DFT results

* an extra Zn atom in amorphous LaAlO3, charge 0, mean over cells' lowest sites: r2SCAN (remark: this method missed its lab check; a learned potential made the glass) distance between Zn and the closest atom 1.96 angstrom
* Cu (#225), substitutional Zn on the Cu site at the 1/2⟨110⟩ 60° dislocation, Burgers vector b = 1/2⟨110⟩, ξ = ⟨110⟩, glide on (111), linear defect density of 1 per 7.6 Å: PBEsol shortest interatomic distance to Zn in the bulk crystal 2.53 angstrom, q_Löwdin(Zn), bulk 0.79 e